Q: What does LAK on r2SCAN geometries give for an O atom (bonded to 2 In and 1 Ga; 3.29 Å from the defect) at an O vacancy (charge 0; the missing O was bonded to 1 In and 2 Ga; nearest metals Ga at 1.6 Å, In at 1.7 Å, Ga at 2.8 Å, Ga at 3.2 Å and Ga at 3.6 Å) in a-In–Ga–Zn–O with cation ratio In:Ga:Zn = 2:3:1 (remark: such values missed their lab check; a learned potential made the glass; includes a lasting rearrangement of the glass)?
A: The ¹⁷O QCC (C_Q) is 4.34 MHz.

Q: What does DD-r2SCAN give for a Rh-for-Mg substitution in B1 magnesia (M_tot = 1 μ_B at q = 0, M_tot = 2 μ_B at q = -1) (remark: such values missed their lab check)?
A: The PL FWHM (0 K, electron capture, initial charge 0) is 0.85 eV.

Task: estimate the ωB97M-V//ωB97X-D3(BJ) result for the product complex (PC) for Ir(OH)2F4 + H2O → Ir(OH)3F3 + HF (protolysis, gas phase) (quartet spin state) (remark: not checked against measurements; strong spin-orbit coupling is left out).
Answer: ΔH_298 with respect to the isolated reactants -60.6 kJ/mol

Task: estimate the r²SCAN result for interstitial H in amorphous In-Ga-Zn-O with an In:Ga:Zn atomic ratio of 2:1:1 (171-atom supercell, sample 6, EF at the CBM, referenced to ½H2) (remark: a learned potential made the glass; the activation energy is too high, to judge by measurements).
Answer: E_f + Em (lowest formation energy, long-range migration barrier), q = +1 -0.09 eV

Q: What does r2SCAN+rVV10 give for the etch step (*C)3Si• + HCl(g) → (*C)3SiCl + H(g) (the dangling bond taking Cl from HCl) on H/4H-SiC(0001) at a coverage of one H on every surface Si site (0.98 nm² surface cell) (remark: on the hexagonally stacked one of this polytype's two terraces)?
A: The new Si-Cl bond length in the product is 2.07 Å.

Q: What does PBEsol give for Nb_3/α-cristobalite SiO2(101) with 4.9 single Si–OH groups per nm² (no reaction with the surface) (remark: the same calculation in r2SCAN+rVV10 missed its lab check; may include a change of the surface itself; rests on an intact structure that is metastable against reacting with the surface)?
A: The energy difference between heaped or upright and flat-lying structures (former minus latter) is 0.79 eV.

Task: estimate the r2SCAN molecular dynamics result for one impact of a neutral 35 eV Ar atom on amorphous Al2O3 bearing F, in a rearranged configuration (projectile launched perpendicular to the surface, aimed to miss fluorine at height 0.7 Å by 1.32 Å and aluminum at depth 0.5 Å by 1.45 Å, 0 K substrate, negative depths lie above the highest host atom) (remark: one trajectory, not a mean; a learned potential made the glass).
Answer: increase in potential energy at t = 1 fs -0.02 eV, increase in potential energy at t = 6 fs 0.10 eV, increase in potential energy at t = 11 fs 1.12 eV, increase in potential energy at t = 16.1 fs 4.36 eV, increase in potential energy at t = 21.4 fs 4.64 eV and increase in potential energy at t = 27.1 fs 5.96 eV

Task: estimate the HSE06-D3//r2SCAN+rVV10 result for PH3 adsorbed on bare monoclinic WO3(001) (coverage 0.92 per nm², intact) (remark: not checked against measurements).
Answer: adsorption energy, defined as E(adsorbate/surface) − E(surface) − E(free adsorbate) -0.88 eV

Task: estimate the optB88-vdW//rev-vdW-DF2 result for the reaction Nb(Cp)* → Nb(cyclo[CCHCHCHCH])* + H* on Si-terminated NbSi2(10-12) precovered with 15.6 Si per nm² (surface cell area 1.53 nm²) (remark: the same calculation in rev-vdW-DF2 missed its lab check on clean surfaces' barriers; the surface itself rearranges; the layer rearranges into a lower form than its reference; an adsorbed state may be short-lived; the layer has a lower arrangement that the search missed; the saddle has no imaginary mode on a rigid slab; counts from the reactant's rearranged layer; the layer is metastable; the barrier may be too low, as DFT didn't follow the whole path; the saddle is mainly another motion than the bond's breaking).
Answer: barrier height from the adsorbed reactant to the transition state 1.57 eV

Task: estimate the HISS result for a vacancy of O next to a vacancy of O in HfZrO4 (space group Pc) (on the O site with 2 Hf + 2 Zr neighbours at a mean 2.19 Å and the O site with 2 Hf + 2 Zr neighbours at a mean 2.19 Å, net spin 1 μB at charge -1 and 0 μB at charge -2, in a metastable form at charge -2) (remark: one charge is never the lowest (negative U); this method missed its lab check).
Answer: (1-/2-) CTL above the VBM 5.91 eV and (1-/2-) CTL below the CBM 0.59 eV

Task: estimate the PBEsol on HSE06 geometries result for Ca on Hf's site next to Nb on Hf's site in monoclinic HfO2 (space group P21/c) (charge 0, spin 1/2, about C1 symmetry, nucleus: Hf with 7 O at 2.04 to 2.20 Å, 2.09 Å from the atom with the most spin) (remark: this charge is never the stable one).
Answer: spin density integrated over the atom's Voronoi cell -0.014 electrons

Task: estimate the r2SCAN+rVV10 result for a surface Si atom (bonded to 3 Si, and to F of the adsorbate; 2.9 Å below the adsorbate-free surface's top heavy atom) beside reacted SF4 (split into F2S (with no bond to the surface) and 2 × F (on Si)) on Si(100)(2×1) with 0.5 ML OH and 0.5 ML H paired on each dimer, with OH confined to one side of the row (coverage 0.85 × 10¹⁴ cm⁻²) (remark: the surface is metastable, as it has a lower form; other products may be lower).
Answer: Si-Si bond length (min) 2.33 Å, upper end of the Si–Si bond-length range 2.36 Å and length of the Si-F bond to the adsorbed species 1.63 Å

Task: estimate the ωB97M-V/SMD//B3LYP-D4 result for Ge-Ge bond breaking in GeH-Ge by HF2⁻ in water, corner site, ten-atom Ge cage with H termination, (111)-face cluster model (extra explicit H2O: 3, etchant: 1 mol/L, pathway: direct, no adduct) (remark: this method missed its lab check).
Answer: electronic energy of the pre-reaction complex with respect to the separated reactants -30.8 kJ/mol, intermediate's electronic energy (after bond scission and attachment of a new group to the center) referenced to the reactants at infinite separation 86.0 kJ/mol, TS2 electronic energy (H transfer, vs. free reactants) 103.3 kJ/mol and electronic energy of the exit-channel complex relative to the separated-reactant asymptote -5.2 kJ/mol

Task: estimate the r2SCAN+rVV10 + spin-orbit coupling result for Re adatom on free-standing monolayer 2H-MoS2 (remark: the same atoms are lower as another defect; such values missed their lab check).
Answer: (0/1-) CTL above the VBM 1.50 eV, (0/1-) CTL below the CBM 0.23 eV and (0/-1) charge transition level relative to the vacuum level -4.62 eV

Task: estimate the r2SCAN+rVV10 result for the band of the skeletal bend at CH bonded to two C and Ir (mixed with the symmetric Ir-C stretch of CH bonded to two C and Ir; the 4th highest in wavenumber of 4 such; 2 modes per cell) at the reacting site after the step RuCp2 → Ru(C5H5)* + C5H5* on bare iridium (111) substrate (cell area 1.0 nm²) (remark: such values missed their lab check in r2SCAN+rVV10; the product may have lower forms).
Answer: harmonic vibrational frequency (intensity-weighted average) 426 cm-1 and harmonic frequency with H replaced by D 410 cm-1

Q: What does DD-PBE0 on HSE06 geometries give for Mo on Ge's site in diamond-cubic Ge (space group Fd-3m) (at the measured lattice, charge 0, spin 1, about Td symmetry, nucleus: Mo with 4 Ge at 2.48 to 2.49 Å, part of the defect and with the most spin) (remark: transition-metal guests' couplings missed their lab check; the orbital term is left out, and may be large)?
A: The isotropic hyperfine coupling constant a_iso of ⁹⁵Mo is 28.3 MHz and the anisotropic ⁹⁵Mo hyperfine constant b (A∥ = a + 2b) is 0.00 MHz.

Task: estimate the RPBE result for hafnium metal (space group P63/mmc, No. 194) (under [10-10] uniaxial tensile stress) (remark: past the first instability in r2SCAN).
Answer: σ_true at 7.5% tensile strain 8.38 GPa, σ_true at 10% tensile strain 9.61 GPa, σ_true at 12.5% tensile strain 10.2 GPa, σ_true at 15% tensile strain 10.9 GPa, σ_true at 17.5% tensile strain 11.4 GPa and σ_true at 20% tensile strain 11.8 GPa

Task: estimate the HISS result for Sb on N's site in wurtzite AlN (space group P63mc) (net spin 1 μB at charge +1 and 0 μB at charge 0) (remark: the carrier changes its orbital on the way; from an extrapolated curve; such barriers missed their lab check, and real ones can be far lower).
Answer: classical barrier to hole trapping by the defect in charge state 0, from configuration-coordinate curves 0.85 eV

Task: estimate the vdW-DF2 result for acetic acid adsorbed on bare TiC(100) (coverage 0.82 per nm², intact).
Answer: shortest bond from adsorbate O to surface Ti 2.27 Å

Task: estimate the r²SCAN result for zirconium monocarbide (space group Fm-3m, No. 225) (under [110] uniaxial tensile stress) (remark: past the first instability in r2SCAN).
Answer: transverse strain perpendicular to the loading direction and to [001] at 15% tensile strain -2.0 %, transverse strain perpendicular to the loading direction and to [001] at 17.5% tensile strain -2.1 %, transverse strain perpendicular to the loading direction and to [001] at 20% tensile strain -2.3 %, transverse strain perpendicular to the loading direction and to [001] at 22.5% tensile strain -2.4 %, transverse strain perpendicular to the loading direction and to [001] at 25% tensile strain -2.5 % and transverse strain perpendicular to the loading direction and to [001] at 27.5% tensile strain -2.7 %

Task: estimate the HSE06 on r2SCAN geometries result for an O atom (bonded to 3 Ga; 2.63 Å from the defect) at an O vacancy holding one H (charge +1; as H on metal; the missing O was bonded to 3 Ga; nearest metals Ga at 1.7 Å, Ga at 1.8 Å, Ga at 2.6 Å, Ga at 3.3 Å and Ga at 3.4 Å) in amorphous Ga-Zn-O with Ga:Zn = 5:1 (remark: such values missed their lab check; a learned potential made the glass; includes a lasting rearrangement of the glass).
Answer: ¹⁷O QCC (C_Q) 5.80 MHz

Q: What does r²SCAN give for the Ru_Co + O_i defect complex in cobalt metal (space group Fm-3m, No. 225) (N = 108 sites, r = 3.97 Å, 1 common host neighbour, neighbours of O: 6 Co, moments aligned parallel) (remark: not checked against measurements; r2SCAN overstates cobalt's moment)?
A: The binding energy Eb (positive values indicate an attractive interaction) is -0.004 eV.

Q: What does LC-ωPBE-D3(BJ)/SMD//B3LYP-D4 give for H3PO4-assisted hydrolysis of the Si–N bond in the SiCN cluster model SiF3-NHCH3 in aqueous solution (explicit solvation by 3 further H2O, 1 mol dm⁻³ etchant, by an associative mechanism) (remark: this method missed its lab check; the change with temperature is unreliable; ωB97M-V's Si-N barriers are far below those from measured etch rates)?
A: The log10(k_Eyring/s⁻¹) per bond at 80 °C with 1 mol/L etchant is 3.2 and the log10(k_Eyring/s⁻¹) per bond at 160 °C with 1 mol/L etchant is 5.4.

Q: What does r²SCAN give for a pair made of an As monovacancy and a C-for-As substitution in zinc-blende gallium(III) arsenide (space group F-43m, No. 216) (charge 0, C1 symmetry, local vibrational mode: the 3rd highest of 3, mainly a stretch of Ga-C)?
A: The Δω_harm (¹²C→¹³C at defect C) is -18.9 cm-1.

Task: estimate the HISS + transition-state theory with r2SCAN prefactors result for interstitial H in amorphous In-Sn-Zn oxide (In:Sn:Zn = 3:1:2) (mean over sites) (remark: a learned potential made the glass; not checked against measurements; in r2SCAN it would probably ionise first at some sites; a larger cell would probably lower r2SCAN's barrier at some sites; leaves out hops that are too fast for the theory, which lowers the mean).
Answer: log10 hopping rate [s⁻¹], easiest (lowest-Ea) H hop among metals, charge -1, 400 °C 6.3

Task: estimate the DD-PBE0 on HSE06 geometries result for a pair made of interstitial N and a Sc-for-Ga substitution in wurtzite gallium(III) nitride (space group P63mc, No. 186) (charge +1, spin 1, about Cs symmetry, nucleus: Ga with 4 N at 1.90 to 1.93 Å, 1.93 Å from the atom with the most spin).
Answer: ⁶⁹Ga quadrupole coupling constant 41.6 MHz and spin density integrated over the atom's Voronoi cell 0.040 electrons

Q: What does r²SCAN give for interstitial H in amorphous In-W oxide (In:W = 14:1) (charge +1, as a hydroxyl whose O is bonded to In at 2.15 Å, In at 2.24 Å, In at 2.31 Å, with the next O 1.49 Å from H) (remark: a learned potential made the glass; this method's wavenumbers just missed their lab check)?
A: The ν_O-H (harmonic) is 2592 cm-1, the O-H bond length is 1.020 Å and the q_Bader(H) is 0.61 e.

Q: What does B3LYP-D4/C-PCM with 12 explicit outer waters give for aqueous-phase [Sb(H2PO4)(OH)5]− (octahedral, singlet, ligand bound by 1 phosphoryl O, protonated at phosphoryl O ×2; ligand, in any protonation state: phosphate)?
A: The dav(Sb–O_phosphoryl) is 2.087 Å, the ⟨r(Sb–OOH)⟩ is 2.010 Å, the count of donated hydrogen bonds to outer-sphere water is 5 and the H-bond count with outer waters (solute as acceptor) is 8.

Task: estimate the RPBE//r2SCAN+rVV10 result for the reaction Cr* + NbCl5(g) → [1 Nb in Cr's place, with 2 Cl adsorbed]* + CrCl3(g) at a top Cr atom (originally bonded to 5 O) on bare Cr2O3(01-12) (1.32 nm² cell) (remark: not checked against measurements).
Answer: calculated reaction energy of the conversion reaction -0.84 eV

Task: estimate the r2SCAN ΔSCF on r2SCAN+rVV10 geometries result for a C atom (in C4H10Al; bonded to 3 H and C; one of 2 alike) of the adsorbed product of the step O-H* + AlEt3 → O-AlEt2* + C2H6 on (0001)-oriented hexagonal La2O3 with a hydroxylated surface carrying 10.0 OH sites per nm² (coverage 0.83 × 10¹⁴ cm⁻²) (remark: not checked against measurements; one of several forms of this termination; the surface is metastable, as it has a lower form; the product may have lower forms).
Answer: ΔEIS(C 1s) vs. C bonded to 3 H and C in gaseous AlEt3 -0.61 eV

Q: What does r²SCAN give for an O atom (bonded to 2 Ga and 1 Zn; 2.80 Å from the defect) at interstitial H (charge -1; as H on metal; nearest metals Zn at 1.6 Å, Zn at 1.6 Å, Ga at 2.7 Å, Ga at 3.0 Å and Ga at 3.4 Å) in amorphous Ga-Zn oxide (Ga:Zn = 1:1) (remark: such values missed their lab check; a learned potential made the glass; usually not the lowest form at this charge; includes a lasting rearrangement of the glass)?
A: The ¹⁷O QCC (C_Q) is 6.14 MHz and the η (EFG) is 0.48.

Q: What does LAK with a full core hole on r2SCAN geometries give for an O atom (neighbours Ga at 1.83 Å (which has 4 O), Zn at 1.92 Å (4 O), Zn at 1.92 Å (4 O); 3.45 Å from the defect) at an O vacancy (charge +2; the missing O was bonded to 4 Zn; nearest metals Zn at 2.2 Å, Zn at 2.5 Å, Zn at 2.6 Å, Ga at 3.3 Å and Ga at 3.6 Å) in a-In–Ga–Zn–O with cation ratio In:Ga:Zn = 1:1:2 (1 eV broadening, energies calibrated against the measured ZnO peak) (remark: not checked against measurements; a learned potential made the glass)?
A: The O K-edge XAS peak cross-section (1st of 2 peaks) is 1.23 Mb and the peak absorption cross section at the oxygen K edge (2nd peak out of 2) is 0.47 Mb.